Calculated properties

Calculations on a neutral magnesium antisite on the zinc site in ordered Mg₀.₅Zn₀.₅La₂ [P4/mmm, No. 123] (24-atom supercell) with DFT-HSE06 yield a mean density of states in a window of roughly ±0.4 eV centred on EF of 0.953 states/eV per atom.

With DFT-r2SCAN, we obtain for a nanosheet of ordered Hf₀.₇₅Zr₀.₂₅Se₁.₅Te₀.₅ [Cm, No. 8] (thickness of 2 layers) an E_vac − E_VBM of 5.23 eV.

With DFT-r2SCAN, we obtain for HfIrCuAl [F4̄3m, No. 216] a V/N of 15.3 Å³/atom.

Calculations on a neutral Ga vacancy (9-fold site) in Sr3Ga3Al2 [P21/m] (32-atom cell, from the pure elements) with DFT-r2SCAN yield a formation energy E_f of 1.47 eV.

Calculations on Na substituting for Hf (site 1 of 2) in Hf5TiN6 [R32] (1 in 20) with DFT-HSE06 yield a ΔE_sub of 2.85 eV.

Calculations on Hf₂Ta₂AlC₃ [P6₃/mmc, No. 194] with DFT-r2SCAN yield a lattice parameter a of 3.188 angstrom and a unit-cell edge length c of 24.43 angstrom.

Calculations on an antimony-on-platinum substitution in Tl₂PtCl₄Br₂ [I4/mmm, No. 139] (on 1 of 4 sublattice sites) with r²SCAN+rVV10 (remark: doubtful: it includes the strain energy of another functional's geometry) yield a ΔE_sub of -0.71 eV.

With DFT-r2SCAN, we obtain for a neutral aluminum antisite on the thallium site in TlAlI₄ [P2₁/c, No. 14] (24-atom supercell) a mean outward relaxation of the nearest neighbours around the defect of -0.040 angstrom and a maximum host-atom displacement of 0.195 angstrom.